Calculated properties

H₄LaTh [I4₁/amd, #141] / r²SCAN / calculated bandgap: 0.00 eV
CdAl4Sb4S [I-4] / HSE / calculated bandgap: 1.67 eV